Calculated properties

When CaInN (No. 129) is calculated with MS-B86bl, the ΔEf is -0.5 eV atom⁻¹.